First-principles data

Formula & Space group & System & Functional & Remark & Result \\
\hline
YSeO3F & P21/m & -0.75% strain applied along the [100] axis & SCAN0 & - & calculated band gap 6.43 eV \\
Bi2S3 & R-3c & ε = +1.6% along [0001], all other strain components zero & DFT-PBEsol & without LO-TO splitting & top optical phonon 278 cm-1 \\